Computed values

## tetragonal Pd2NbTa (P4/mmm)
DFT-LDA results
remark: doubtful
mean Fermi velocity: 4.913 10⁵ m/s

## rhombohedral MoGeO2 (R-3m), uniaxial strain ∥ [11-20]: -3%, transverse dimensions constant
HSE12s results
mean Fermi velocity: 7.054 10⁵ m/s
uniaxial stress, positive in tension: -8.991 GPa

## hexagonal LaBa3 (P-6m2), using the Ba3Sr cell parameters
DFT (PBEsol) results
remark: doubtful
mean Fermi velocity: 1.833 10⁵ m/s

## trigonal copper gallium selenide (CuGaSe2) (P3m1), using the CuInSe2 cell parameters
HLE17 results
remark: doubtful
mean Fermi velocity: 2.330 10⁵ m/s

## tetragonal PbSnIn2 (I-4m2), [010] axis strained uniaxially by +1%
r2SCAN meta-GGA results
remark: doubtful
mean Fermi velocity: 10.04 10⁵ m/s

## rhombohedral Zn2RhBa (R-3m)
HSE06 hybrid DFT results
remark: doubtful
mean Fermi velocity: 5.314 10⁵ m/s

## rhombohedral InY2P (R-3m)
AM05 results
mean Fermi velocity: 4.760 10⁵ m/s

## hexagonal lanthanum aluminum germanide (LaAlGe) (P-6m2)
DFT (PBEsol) results
remark: doubtful
mean Fermi velocity: 3.452 10⁵ m/s